r²SCAN+rVV10 run on mixed H/Cl-terminated Ge(110), made from the one-H-per-top-Ge-atom surface by replacing 4.4 H per nm² with Cl, in-plane supercell area: 1.36 nm2 (remark: from a provisional projection) finished: pre-modification mean ICOHP of the Ge-Ge back bonds that survive, at surface Ge that becomes bonded to 1 added Cl = -5.32 eV, post-modification mean ICOHP of surviving Ge-Ge back bonds at surface Ge bonded to 1 added Cl = -5.36 eV